{"compound": "amorphous SiO₂ with 4.1 OH groups/nm²", "system": "N atom (in C11H24N3Zr; bonded to 2 C and Zr; N-C 1.44 Å, N-Zr 2.08 Å) of reacted ZrCp(NMe2)3 (turned into C11H24N3Zr (with H from the slab, on O)), areal coverage of 0.69 per square nanometer", "method": "HSE06 ΔSCF on r²SCAN+rVV10 geometries", "remark": "its lab check passed, but had no case like this; one small patch, and a learned potential made the glass; the surface is metastable, as it has a lower form; other products may be lower", "N 1s binding energy (referenced to the vacuum level of the adsorbate-free surface, calibrated to one measured line) [eV]": 402.33}
{"compound": "gaseous SeH", "system": "name: selenium monohydride", "method": "PBE0-D3(BJ)//ωB97X-D3(BJ)", "remark": "this method's mean absolute error is over its lab check's limit", "electron affinity (adiabatic) [eV]": 2.09}
{"compound": "splitting of SiCl₃CH₃* into CH₃* and SiCl₃* on the tetragonal WSi₂(112) surface with silicon as the outermost layer", "method": "r²SCAN+rVV10//rev-vdW-DF2", "remark": "not checked against measurements", "reaction energy with each species adsorbed separately [eV]": -1.30}
{"compound": "substrate-free Hf₀.₅Zr₀.₅O₂ film with a thickness of 8 cation layers, cut parallel to the (011) plane of the polar Pca21 crystal", "system": "c as the polar axis, Hf layers alternating with Zr layers, each surface carrying 1 adsorbed HF per 37 Å²", "method": "one-shot HSE06 on r²SCAN+rVV10 orbitals and geometries", "remark": "not checked against measurements; includes the effect of the field from its faces' net charge; it may have no barrier to the lower form; rough, as the bare film leaves this phase; only metastable", "total-energy change on adsorption per HF added to the pristine slab (negative if stabilizing) [eV]": -1.513}
{"compound": "a free-standing (100) film of 2 cation layers cut from body-centred tetragonal (P42/mnm) AlN", "system": "indexed on a 5.3 × 5.3 × 3.1 Å cell, bare", "method": "HSE06 on r²SCAN+rVV10 geometries", "remark": "not checked against measurements", "energy of the crystal that it was cut from relative to the bulk wurtzite (P63mc) phase [meV per cation]": 66.8}
{"compound": "Si(100)-(2×1), with one Br on each dimer atom", "system": "one impact of a neutral 15 eV Ar atom, incident along the normal, aimed at a point 0.1 Å from the middle of the widest gap between the top atoms, on a line that passes 1.90 Å from Si 1.2 Å below the top and 0.15 Å from Si 2.5 Å below the top, slab at 0 K, depths below the host's highest atom, negative above it", "method": "r²SCAN molecular dynamics", "remark": "one trajectory, not a mean", "projectile depth position (t = 49 fs) [Å]": -1.15, "projectile depth position (t = 57.1 fs) [Å]": -0.50, "projectile depth position (t = 76.8 fs) [Å]": 0.76, "projectile depth position (t = 121.8 fs) [Å]": 1.09, "projectile depth position (t = 289.8 fs) [Å]": 0.06, "projectile depth position (t = 493.5 fs) [Å]": -2.09}
{"compound": "dissociative electron attachment to gas-phase HfH₂F yielding HfH₂⁻ + F", "method": "B2GP-PLYP-D3(BJ)//ωB97X-D3(BJ)", "remark": "not checked against measurements; a structure keeps a stray imaginary mode; spin-contaminated", "0 K thermochemical limit for the reaction [eV]": 6.64}
{"compound": "orthorhombic IrSi(201) surface", "space_group": "Pnma, no. 62", "system": "outer planes as cut: IrSi/IrSi/Ir/Si at depths of 0.0/1.0/1.2/1.6 Å, axes: 5.6 × 3.3 × 6.3 Å", "method": "optB88-vdW//rev-vdW-DF2", "remark": "not checked against measurements", "γ_surf [J m⁻²]": 2.33}
{"compound": "a-InGaZnO₄ obtained at a quenching rate of 270 K ps⁻¹", "system": "O atom (bonded to 2 Ga and 1 Zn; 3.56 Å from the defect) at interstitial H (charge -1; as H on metal; nearest metals Zn at 1.7 Å, In at 1.9 Å, Zn at 2.6 Å, Ga at 2.8 Å and Ga at 3.0 Å)", "method": "HSE06 on r²SCAN geometries", "remark": "such values missed their lab check; a learned potential made the glass; usually not the lowest form at this charge", "¹⁷O C_Q [MHz]": 6.09}
{"compound": "pristine p(2×2)-reconstructed Ge(100) with buckled dimers", "system": "C atom (bonded to H and 2 C; one of 5 alike) of intact adsorbed aniline, areal coverage of 0.78 per square nanometer", "method": "PBEsol ΔSCF on r²SCAN+rVV10 geometries", "remark": "less sure, as electrons probably drifted into a level that the hole pulls down", "C 1s binding energy (referenced to the vacuum level of the adsorbate-free surface, calibrated to one measured line) [eV]": 289.91}
{"compound": "Σ17 (530)[001] symmetric tilt boundary in bcc molybdenum containing copper impurities", "system": "solute concentration per unit boundary area: 1.15 nm⁻²", "method": "PBEsol", "remark": "the same calculation in r2SCAN missed its lab check", "strongest-binding-site segregation energy, relative to the most stable site in bulk Mo (negative if bound) [eV]": -0.80}
{"compound": "BCl* → B* + Cl* on W(110)", "method": "RPBE//rev-vdW-DF2", "remark": "not checked against measurements", "reaction energy with each species adsorbed separately [eV]": -0.29}
{"compound": "β-phase Si₃N₄ (0001) surface with areal densities of 6.0 NH₂/nm² and 6.0 NH/nm²", "system": "band of the symmetric N-H stretch of NH2 bonded to Si (one mode per cell) at the reacting site after the step Mo(CO)6 → Mo(CO)5* + CO, A_cell = 1.5 nm²", "method": "r²SCAN+rVV10", "remark": "not checked against measurements; the product may have lower forms", "IR intensity per cell from the dynamic dipole normal to the surface [km/mol]": 0.7}
{"compound": "gas-phase reaction SbH2(NHtBu) → SbH2 + NHtBu", "method": "PBE0-D3(BJ)", "remark": "not checked against measurements", "bond-breaking enthalpy at 298 K [kJ/mol]": 223.0, "ΔS_rxn at 298 K and 1 bar [J/(mol K)]": 174}
{"compound": "amorphous In-Ga-Zn oxide (In:Ga:Zn = 4:2:3)", "system": "O atom (bonded to 3 In and 1 Ga; 2.61 Å from the defect) at an O vacancy holding two H (charge +2; as one H on metal and a hydroxyl; the missing O was bonded to 4 In; nearest metals In at 2.1 Å, In at 2.3 Å, In at 2.6 Å, In at 2.6 Å and In at 3.3 Å)", "method": "HSE06 on r²SCAN geometries", "remark": "such values missed their lab check; a learned potential made the glass", "¹⁷O C_Q [MHz]": -1.74}
{"compound": "monoclinic ZrO2", "space_group": "P21/c", "system": "C on O's site next to interstitial H, charge +1, on the O site with 3 Zr at 2.05 to 2.16 Å, atom: Zr with 6 O at 2.08 to 2.23 Å and 1 C at 2.20 Å, 2.2 Å from the defect", "method": "PBEsol ΔSCF on r²SCAN geometries", "remark": "such values missed their lab check, which had only other elements", "Zr 3d core-electron binding energy shift (ΔCEBE) relative to the pristine lattice [eV]": -0.56}
{"compound": "gas-phase dissociative electron attachment e⁻ + WF5(OiPr) → WF5⁻ + OiPr", "method": "PBE0-D3(BJ)//ωB97X-D3(BJ)", "remark": "not checked against measurements", "0 K thermochemical limit for the reaction [eV]": 1.69}
{"compound": "reaction Al(CH3)2Cl* → Al(CH3)2* + Cl* on Al-terminated θ-CuAl2(001) precovered with 15.7 Al per nm²", "system": "lateral cell area: 1.46 nm²", "method": "harmonic transition-state theory on optB88-vdW//rev-vdW-DF2", "remark": "the same calculation in rev-vdW-DF2 missed its lab check on clean surfaces' barriers; the surface itself rearranges", "log10 of the forward rate constant in s⁻¹ at 200 °C": 10.5, "log10 of the forward rate constant in s⁻¹ at 300 °C": 11.0, "log10 of the forward rate constant in s⁻¹ at 400 °C": 11.4, "common logarithm of the rate constant of the back reaction in s⁻¹ per site, at 300 °C and unit coverages": 11.2, "reactive sticking coefficient at 300 °C (log10)": 0.0}
{"compound": "bare (111) face of copper", "system": "reaction AlEt3 → C6H14Al* + H* (by C-H scission; AlEt3 = triethylaluminium), surface cell area 0.88 nm², p = 10 Pa", "method": "transition-state theory on rev-vdW-DF2//r²SCAN+rVV10", "remark": "this method missed its lab check on sticking probabilities; assumes that the H is carried off; crowded by its periodic images", "log10(net TOF / s⁻¹) at 150 °C, without competing reactions": 1.5, "log10(net TOF / s⁻¹) at 250 °C, without competing reactions": 1.0, "log10(net TOF / s⁻¹) at 350 °C, without competing reactions": 0.7, "log10(net TOF / s⁻¹) at 450 °C, without competing reactions": 0.5}
{"compound": "a-SiCN:H with 39 at.% H (modeled as Si₃₆N₂₂C₂₈H₅₄)", "system": "reaction Si-C + HBr → Si-Br + H-C of one molecule with one Si-C bond, attack on Si bonded to 2 N and 2 C, cleaving one 1.92 Å bond to C that carries 1 H and 3 Si, at 93°, 102° and 146° to that bond, site chosen for low TS energy", "method": "transition-state theory on r²SCAN+rVV10", "remark": "not checked against measurements; the glass is a bond-switching model; the highest of 2 saddles; no tunnelling or back reaction", "lg A at 900 °C (prefactor A in s⁻¹, incl. ZPVE contribution)": 12.8}
{"compound": "bare Ru(0001)", "system": "reaction Hf(NMe2)4 → Hf(NMe2)3* + NMe2* (Hf(NMe2)4 = tetrakis(dimethylamido)hafnium) at a full inhibitor layer of 2,2,6,6-tetramethyl-3,5-heptanedione (enol) (bound by Hthd → C11H19O2* + ½ H2; 1.9 per nm²), 1.57 nm² cell, gas at 10 Pa", "method": "transition-state theory on rev-vdW-DF2//r²SCAN+rVV10", "remark": "not checked against measurements; from a constrained structure, not a true saddle; with estimated vibrations", "log k (base 10, k in s⁻¹) for the surface reaction from the adsorbed state at 250 °C": -39.7}
{"compound": "Ar–Co pair (neutral atoms, isolated)", "system": "lowest-lying electronic state obtained", "method": "scalar-relativistic r²SCAN", "energy of the highest occupied orbital at an internuclear distance of 0.5 Å [eV]": -2.01, "energy of the highest occupied orbital at an internuclear distance of 0.6 Å [eV]": -4.65, "energy of the highest occupied orbital at an internuclear distance of 0.7 Å [eV]": -4.82, "energy of the highest occupied orbital at an internuclear distance of 0.8 Å [eV]": -5.06, "energy of the highest occupied orbital at an internuclear distance of 0.9 Å [eV]": -5.82, "energy of the highest occupied orbital at an internuclear distance of 1 Å [eV]": -5.88}
{"compound": "(0001) face of 4H-SiC with one hydrogen atom bonded to every surface silicon atom", "system": "etch step (*C)2SiF2 + HF(g) + H2O(g) → (*C)SiF3 + *CH + H2O(g) (HF breaking the Si-C back bond, with H2O as the proton's relay; once the site has reacted with 1 HF), 0.98 nm² slab model", "method": "HSE06-D3(BJ)//r²SCAN+rVV10", "remark": "r2SCAN+rVV10 missed its lab check on barriers; on the hexagonally stacked one of this polytype's two terraces", "Ea (from the adsorbed state) [eV]": 2.57, "E(TS) − E(separated reactants) [eV]": 1.86}
{"compound": "Ge-Si bond oxidation in SiGe (modeled as a Ge(SiH₃)(OH)₂-SiH₃ cluster) by peracetic acid (PAA) in aqueous solution", "system": "3 additional explicit water molecules, 1 M etchant, stepwise oxidation", "method": "LC-ωPBE-D3(BJ)/SMD//B3LYP-D4", "remark": "this method missed its lab check", "complexation free energy at 25 °C (reactant complex minus separated reactants) [kJ/mol]": 18.3, "Gibbs activation energy ΔG‡ of TS1 measured from the separate reactants (3 H transfers with formation of the Ge-O bond, 25 °C) [kJ/mol]": 67.2, "free energy of intermediate 1 (adduct) at 25 °C with respect to the separated reactants [kJ/mol]": 31.5, "Gibbs energy of the second transition state relative to the separated reactants (Si-O forms and Ge-O breaks, 25 °C) [kJ/mol]": 78.1, "Gibbs energy of the second intermediate relative to the separated reactants (with the bond whole, 25 °C) [kJ/mol]": 70.4, "Gibbs energy of the third transition state relative to the separated reactants (Ge-O forms, Ge-Si breaks, O-O breaks and 2 H transfers, 25 °C) [kJ/mol]": 87.8}
{"compound": "cleavage of the Si–C bond in Si(OSiH₃)₃-CH₃, a molecular model of low-k organosilicate glass, by aqueous HF + H₃O⁺", "system": "1 M pre-complexed etchant, +3 explicit H2O, associative route", "method": "LC-ωPBE-D3(BJ)/SMD//B3LYP-D4", "remark": "this method missed its lab check; the change with temperature is unreliable", "decadic logarithm of the Eyring–Polanyi rate per bond in s⁻¹ at 80 °C with the pre-formed etchant complex at 1 mol dm⁻³": -15.2}
{"compound": "orthorhombic Ga₂PdY", "space_group": "Cmcm, no. 63", "system": "r²SCAN geometry, a < c < b setting", "method": "r²SCAN + Boltzmann transport with a constant mean free path", "remark": "this method missed its lab check", "ordinary low-field Hall coefficient RH for B ∥ a at 295 K (negative for electrons) [×10⁻¹⁰ m³/C]": 3.18, "ordinary RH at 295 K (H ∥ b, low-field limit, negative if electron-like) [×10⁻¹⁰ m³/C]": 5.79, "ordinary weak-field Hall coefficient at 295 K with the field along the c axis (negative for electron-like carriers) [×10⁻¹⁰ m³/C]": 3.56, "low-field ordinary Hall constant at 295 K, averaged over field directions (positive if hole-like) [×10⁻¹⁰ m³/C]": 4.18}
{"compound": "amorphous In-Ga-Zn oxide (In:Ga:Zn = 2:1:1)", "system": "O vacancy (charge +1)", "method": "LAK on r²SCAN geometries", "remark": "not checked against measurements; a learned potential made the glass; such forms are almost never the stable ones; some sites may ionize in a larger cell", "square root of the second central moment of the full In, Ga and H EPR hyperfine pattern (mean over 24 sites) [mT]": 206.2, "SD of the complete ESR hyperfine pattern from In, Ga and H (minimum of 24 sites) [mT]": 45.0, "rms width of the whole ESR spectrum from In, Ga and H hyperfine splittings (largest of 24 sites) [mT]": 420.7, "1σ spread of ΔB_rms for the full ESR pattern from In, Ga and H hyperfine splittings (24 sites) [mT]": 117.8}
{"compound": "Cu–Ag pair (neutral atoms, isolated)", "system": "for the lowest-energy unrestricted determinant found", "method": "scalar-relativistic r²SCAN", "net number of unpaired spins at a separation of 1.4 Å": 0.00, "net number of unpaired spins at a separation of 1.5 Å": 0.00, "net number of unpaired spins at a separation of 1.6 Å": 0.00, "net number of unpaired spins at a separation of 1.8 Å": 0.00, "net number of unpaired spins at a separation of 2 Å": 0.00, "net number of unpaired spins at a separation of 2.2 Å": 0.00}
{"compound": "amorphous Si₄₄N₆₂H₂₆ (a model of SiN:H at 20 at.% H concentration)", "system": "reaction Si-H + H2S → Si-SH + H2 of one molecule with one Si-H bond, one representative 1.47 Å bond, attacked Si coordinated by 1 H and 3 N, leaving H by 1 Si", "method": "r²SCAN+rVV10", "remark": "not checked against measurements; the glass is a bond-switching model", "pre-reaction complex (PRC) formation energy from the free gas molecule and the empty glass host [eV]": 0.33}
{"compound": "CHCHCHCHCH_ad → CHCHCCHCH_ad + H_ad on PtSi (011) (Si-terminated, axes b < a < c)", "method": "harmonic transition-state theory on r²SCAN+rVV10//rev-vdW-DF2", "remark": "the same calculation in rev-vdW-DF2 missed its lab check on barriers", "log10 of the forward rate constant in s⁻¹ at 200 °C": 4.8, "log10 of the forward rate constant in s⁻¹ at 300 °C": 6.2, "log10 of the forward rate constant in s⁻¹ at 400 °C": 7.1, "common logarithm of the rate constant of the back reaction in s⁻¹ per site, at 300 °C and unit coverages": 4.5}
{"compound": "amorphous In-Zn oxide (In:Zn = 1:2)", "system": "O atom (bonded to 2 In and 2 Zn; 3.72 Å from the defect) at interstitial H (charge -1; as H on metal; nearest metals Zn at 1.6 Å, In at 1.9 Å, Zn at 2.7 Å, Zn at 2.8 Å and Zn at 2.8 Å)", "method": "HSE06 on r²SCAN geometries", "remark": "such values missed their lab check; a learned potential made the glass; the structure isn't a minimum in HSE06; usually not the lowest form at this charge", "¹⁷O C_Q [MHz]": 2.71}
{"compound": "bond scission in Ta(HCl)(NH₂)Cl₃* to give Ta(NH₂)Cl₃* and HCl* on the N-terminated ε-TaN(101̄1) slab", "method": "rev-vdW-DF2", "remark": "this method missed its lab check; freeing the products takes more than this barrier; no saddle, and the path may rise further; a reactant or product has no intact minimum", "energy of the highest point on the proposed path relative to the adsorbed reactant [eV]": 0.00}